DFT results

Q: What does r2SCAN+rVV10 give for the reaction GaCH3(g) + H* → GaH(CH3)* (insertion in a surface bond) at a surface Si atom on (110)-oriented Si surface capped with H atoms (cell area 1.25 nm²)?
A: The change in outward dipole moment per cell from the initial surface to the transition state is 0.19 e Å, the q_Hirshfeld(reacting Si) at the TS is 0.01 e, the q_Hirshfeld(reacting H) at the TS is -0.10 e, the q_Hirshfeld(reacting Ga) at the TS is 0.26 e and the change in the cell's outward dipole (with the products adsorbed, from the surface before the step) is 0.06 e Å.

Q: What does r2SCAN+rVV10 give for the etch step (*O)3Si(SH) + HCl(g) → (*O)2SiCl(SH) + *OH (HCl breaking the Si-O back bond) on SiO2(101) surface in the α-cristobalite phase with a silanol number of 4.9 OH/nm² (single silanols) (cell area 1.63 nm²)?
A: The Δμ⊥ per cell (initial surface → adsorbed products, outward positive) is -0.02 e Å.

Q: What does r2SCAN+rVV10 give for the etch step (*N)2(*NH)HfF + H2O(g) → (*N)2HfF(OH)···*NH2 (H2O adding across the Hf-N back bond (to *NH); Hf in place of the reacting Si atom; the site also has a dative bond to *NH) on β-Si3N4(0001) with 6.0 × 10¹⁴ NH2/cm² and 6.0 × 10¹⁴ NH/cm² (cell area 1.50 nm²)?
A: The Δμ⊥ per cell (initial surface → adsorbed products, outward positive) is -0.04 e Å.

Q: What does r2SCAN+rVV10 give for the etch step (*Si)2(*SiH)Ge(OH) + H2O(g) + H2O(g) → (*Si)(*SiH)Ge(OH)2 + *SiH + H2O(g) (H2O breaking the Ge-Si back bond, with a second H2O as the proton's relay) on (100) surface of Si0.5Ge0.5 in the 2×1 reconstruction with one H at each end of every dimer (1.22 nm² slab cell, reaction at the Ge with starting bonds of 1.81 Å to O and 2.40, 2.41 and 2.46 Å to Si, of which the 2.41 Å one is cleaved) (remark: one random arrangement of the alloy)?
A: The change in outward dipole moment per cell from the initial surface to the transition state is 0.22 e Å, the Hirshfeld partial charge on the reacting silicon in the transition state is -0.06 e, the Hirshfeld partial charge on the reacting germanium in the transition state is 0.28 e and the Δμ per cell along the outward normal (final minus initial surface, any gaseous product removed) is 0.01 e Å.

Q: What does r2SCAN+rVV10 give for the etch step (*Ge)2(*GeH)GeH + HBr(g) → (*Ge)2GeHBr + *GeH2 (HBr breaking the Ge-Ge dimer bond) on germanium (100) surface in the 2×1 reconstruction with one hydrogen atom at each end of every dimer (cell area 1.28 nm²)?
A: The change in outward dipole moment per cell from the initial surface to the transition state is -0.56 e Å, the Hirshfeld partial charge on the reacting bromine in the transition state is -0.28 e, the Hirshfeld partial charge on the reacting hydrogen in the transition state is -0.04 e and the Δμ⊥ per cell (initial surface → adsorbed products, outward positive) is -0.19 e Å.